{"formula": "the aqueous cleavage of the Si-C bond of Si(OH)3-CH2SiH3 (a cluster model of SiC or SiCO) by water (helped by ethylenediamine)", "case": "3 further explicit waters, etchant at 1 mol/L, associative path", "xc": "ωB97M-V/C-PCM//B3LYP-D4", "remark": "this method missed its lab check", "relative Gibbs energy of the pre-reactive complex (25 °C, separated reactants as zero) [kJ/mol]": 6.3, "ΔG‡(TS1) vs. separated reactants (Si–O formation + H transfer, 25 °C) [kJ/mol]": 60.0, "Gibbs free energy of the intermediate (adduct) relative to the separated reactants at 25 °C [kJ/mol]": 51.1, "Gibbs energy of the Si–C cleavage/H-transfer transition state (TS2) at 25 °C measured from the reactants at infinite separation [kJ/mol]": 114.8, "relative Gibbs energy of the post-reaction complex (25 °C, separated reactants as zero) [kJ/mol]": -69.5}
{"formula": "aqueous scission of the silicon–oxygen bond in Si(OH)3-OSi(OH)3 (a molecular model for SiO2) by HF in the presence of H3O⁺", "case": "extra explicit H2O: 3, etchant: 1 mol/L, preassociated, mechanism: associative", "xc": "DLPNO-CCSD(T)/CBS//B3LYP-D4 plus ωB97M-V/SMD solvation", "remark": "this method missed its lab check", "relative Gibbs energy of the pre-reactive complex (25 °C, separated reactants as zero) [kJ/mol]": 18.8, "first transition-state Gibbs energy referenced to infinitely separated reactants (silicon–fluorine bond formation and 2 hydrogen transfers, 25 °C) [kJ/mol]": 66.4, "free energy of intermediate 1 (adduct) at 25 °C with respect to the separated reactants [kJ/mol]": 15.4, "Gibbs free energy of TS2 (2 H transfers) relative to the separated reactants at 25 °C [kJ/mol]": 49.0, "free energy of intermediate 2 (an adduct) with respect to the isolated reactants at 25 °C [kJ/mol]": 35.3, "free energy of the H-transfer transition state TS3 relative to the isolated reactants at 25 °C [kJ/mol]": 41.9}
{"formula": "aqueous cleavage of the Si-O bond of Si(OH)3-OC2H5 (a cluster model of deposited SiO2) by F⁻", "case": "3 additional explicit water molecules, 1 M etchant, associative mechanism", "xc": "ωB97M-V/SMD//B3LYP-D4", "remark": "this method missed its lab check", "relative Gibbs energy of the pre-reactive complex (25 °C, separated reactants as zero) [kJ/mol]": 14.5, "Gibbs free energy of the first transition state (Si-F bond formation) relative to the separated reactants at 25 °C [kJ/mol]": 37.5, "Gibbs free energy of the intermediate (adduct) relative to the separated reactants at 25 °C [kJ/mol]": 23.3, "relative Gibbs energy of TS2 at 25 °C (Si-O cleavage and 2 H transfers, separated reactants set to zero) [kJ/mol]": 74.6, "relative Gibbs energy of the post-reaction complex (25 °C, separated reactants as zero) [kJ/mol]": 26.9}
{"formula": "Si-O bond breaking by HF(aq) in SiO2 modeled as a Si(OH)3-OSi(OSiH3)3 cluster", "case": "3 additional explicit water molecules, 1 M etchant, associative mechanism", "xc": "ωB97M-V/C-PCM//B3LYP-D4", "remark": "this method missed its lab check", "relative Gibbs energy of the pre-reactive complex (25 °C, separated reactants as zero) [kJ/mol]": 25.8, "first transition-state Gibbs energy referenced to infinitely separated reactants (silicon–fluorine bond formation and 3 hydrogen transfers, 25 °C) [kJ/mol]": 66.2, "free energy of intermediate 1 (adduct) at 25 °C with respect to the separated reactants [kJ/mol]": 16.6, "free energy of intermediate 2 (an adduct) with respect to the isolated reactants at 25 °C [kJ/mol]": 36.1, "Gibbs free energy of TS3 (Si-O bond cleavage and H transfer) relative to the separated reactants at 25 °C [kJ/mol]": 47.6, "relative Gibbs energy of the post-reaction complex (25 °C, separated reactants as zero) [kJ/mol]": 16.5}